According to HSE06 hybrid DFT, cubic double perovskite Sr2AlTaO6 (remark: without LO-TO splitting) has a top zone-centre optical mode of 879 cm⁻¹.
At the DFT-LDA level, TaZrB4 [P6/mmm] shows a density of states within about 0.2 eV of the Fermi energy of 0.212 states/eV per atom.
According to WC, Ca2Rh3 [Immm] has a total magnetic moment per atom of 0.1 μB per atom.
At the DFT-LDA level, ScZn2 [P6/mmm] shows a volume per atom of 16 Å³ per atom.